Simulation summary

(2×1)-reconstructed Si(100) surface with one Si–OH and one Si–H per dimer, all Si–OH on the same side of the row, F atom (in C2HF3O2; bonded to C; one of 3 alike) of reacted CF3COOH (inserted into a surface Si-Si bond), coverage 0.85 per nm²
functional: HSE06 ΔSCF on r2SCAN+rVV10 geometries
remark: not checked against measurements; other products may be lower
F 1s binding energy minus that of F bonded to C in gaseous CF3COOH: -2.02 eV

gaseous GeH(SiH3), name: hydrido(silyl)germanium
functional: ωB97M-V//ωB97X-D3(BJ)
ground-state multiplicity: 1

amorphous oxide with a metal composition of In:Ga:Zn = 1:1:2, Zn atom (bonded to 4 O; 3.69 Å from the defect) at an O vacancy (charge 0; the missing O was bonded to 3 In and 1 Zn; nearest metals In at 1.8 Å, Zn at 1.8 Å, In at 2.2 Å, In at 2.9 Å and Zn at 3.7 Å)
functional: LAK on r2SCAN geometries
remark: such values missed their lab check; a learned potential made the glass
⁶⁷Zn quadrupolar coupling constant C_Q: -36.5 MHz

rutile GeO2 (space group P42/mnm), Zn on Ge's site, in its lowest form at each charge
functional: DD-r2SCAN
remark: not checked against measurements
(0/-) defect level above the top of the valence band: 1.24 eV
pressure coefficient of ε(0/-1) − E_V: -19 meV/GPa
pressure coefficient of the depth of the (0/-1) charge transition level below the conduction band edge: 71 meV/GPa

pristine amorphous Al2O3 surface, reaction AlCl3* + pyridine(g) → AlCl3(py)* (py = pyridine) at a top Al atom (originally bonded to 3 O), 1.11 nm² cell
functional: RPBE//r2SCAN+rVV10
remark: not checked against measurements; a state may be metastable; one patch of a glass that a learned potential made
reaction energy of the ligand's uptake: -0.42 eV

NF3 on a-Si3N4 with 4.3 NH2 and 4.3 NH per nm², coverage 0.86 per nm², reacted: split into N2 (with N from the surface, unbound), 2 × F (on Si) and HF (with H from the surface, unbound), 3 F-N bonds opened
functional: rev-vdW-DF2//r2SCAN+rVV10
remark: not checked against measurements; one small patch, and a learned potential made the glass; the surface is metastable, as it has a lower form; other products may be lower
reactive chemisorption energy, gas-phase reference (negative = exothermic): -7.96 eV

Cd-substituted Pbca ZrO2 (antipolar orthorhombic), Cd/(all cations) = 3.12%, compensating O vacancy site fraction = 1.56%, stress-free, one quasi-random Zr31CdO63 cell
functional: DFT (PBEsol)
remark: not checked against measurements
relative energy (polar Pca2_1 phase = 0): -9.6 meV per formula unit

the reaction Mo((CH3)3CN)2Cl2* + H* → Mo((CH3)3CN)2Cl* + HCl* on Mo(110)
functional: rev-vdW-DF2
remark: this method missed its lab check; probably too high; only an estimate, as no saddle converged; the top lies below the separated reactants or products
reaction barrier referenced to the separately adsorbed reactants: 2.31 eV